rev-vdW-DF2//r2SCAN+rVV10 predicts that the reaction PH2* → PH* + H* (decomposition of an adsorbed fragment; the group's H moves to a surface Si atom that is two bonds from its site, and its P atom bonds to a surface Si atom that is two bonds from its site) at the two atoms of one dimer (Si-PH2 and Si-H) on otherwise clean Si(001)-2×1, strained by +3.0% in its plane (2.51 nm² cell) (remark: r2SCAN+rVV10 missed its lab check on barriers; a bare dimer is flat rather than buckled in some state; a spin crossing wasn't calculated; its electronic state is in doubt; on this stretched face a flat dimer may be lower) has an activation barrier (from the start of the path) of 0.75 eV and an overall barrier (largest rise from any state to a later one) of 1.10 eV.

r²SCAN predicts that polar orthorhombic (Pca21) ZrO2 with La on 3.12% of the cation sites and Cl on 1.56% of the anion sites (no applied stress, random alloy modelled by one Zr31LaO63Cl SQS, single-domain, axis convention: 1 the longest axis, 3 parallel to P on the fluorite-referenced branch) (remark: not checked against measurements) has a piezoelectric constant d33 of -2.0 pm/V, a piezoelectric constant d31 of -4.9 pm/V, a piezoelectric constant d32 of -3.0 pm/V, a piezoelectric constant d15 of -4.6 pm/V, a piezoelectric constant d24 of 8.0 pm/V and a piezoelectric constant d33,f of a clamped film (along c) of -4.19 pm/V.

harmonic transition-state theory on r2SCAN+rVV10//rev-vdW-DF2 gives the reaction Si2H6* → SiH3SiH2* + H* on Mo(110) precovered with 1.7 (CH3)3CN per nm² (1.75 nm² cell) (remark: the same calculation in rev-vdW-DF2 missed its lab check on clean surfaces' barriers; an adsorbed state may be short-lived; only a state on top of the layer, and a chemisorbed one may have been missed; it may split as it lands; the saddle is mainly another motion than the bond's breaking) a log10 of the forward rate constant in s⁻¹ (200 °C) of 11.7, a log10 of the forward rate constant in s⁻¹ (300 °C) of 11.7 and a log10 of the forward rate constant in s⁻¹ (400 °C) of 11.6.

r2SCAN+rVV10 gives tetragonal P42/nmc Hf0.5Zr0.5O2 with Gd and Ta substituting 6.25% and 6.25% of the cations, respectively (fully relaxed Hf14Zr14Gd2Ta2O64 supercell, one special quasi-random structure) (remark: not checked against measurements) a shortest edge of the pseudocubic cell of 5.081 Å, a middle edge of the pseudocubic cell of 5.090 Å and a longest edge of the pseudocubic cell of 5.203 Å.